Simulation summary

calcium magnesium rhodium nitride (CaMgRh₂N₂) in #123 by hybrid DFT (HSE06) (remark: doubtful: the cell and its end members may not have kept one structure) => CaRhN–MgRhN mixing energy (P4/mmm endmembers as reference) 94.99 meV per atom